r²SCAN run on defect chalcopyrite ZnIn2Se4, (100) slab finished: VBM depth below vacuum = 6.06 eV
r²SCAN run on Sr4OF6 (P42/nmc), (201) surface finished: VBM depth below vacuum = 4.58 eV
r²SCAN run on RbPrO2 (R-3m), (10-14) slab (remark: 4f levels left out) finished: VBM depth below vacuum = 3.63 eV
r2SCAN+rVV10 run on Bi2GeO5 (Cmc2_1), (310) slab finished: VBM depth below vacuum = 6.41 eV
r2SCAN+rVV10 run on K2PdSe2 (Immm), (011) slab finished: VBM depth below vacuum = 3.64 eV
r²SCAN run on LiSbTeO6 (P-31c), (0001) slab finished: VBM depth below vacuum = 8.07 eV
r2SCAN+rVV10 run on NaH3Se2O6 (P2_1/c), (100) slab finished: VBM depth below vacuum = 7.09 eV
r2SCAN+rVV10 run on Ba3NbAs3O (Pnma), (001) slab finished: VBM depth below vacuum = 3.41 eV
r²SCAN run on BaSnO2 (P2_1/c), (010) slab finished: VBM depth below vacuum = 3.57 eV
r2SCAN+rVV10 run on LiSbS (P4/nmm), (101) slab finished: VBM depth below vacuum = 4.38 eV
r²SCAN run on TiSi2O6 (C2/c), (110) surface finished: VBM depth below vacuum = 7.76 eV
r²SCAN run on Y6MoO12 (R-3), (0001) slab finished: VBM depth below vacuum = 6.11 eV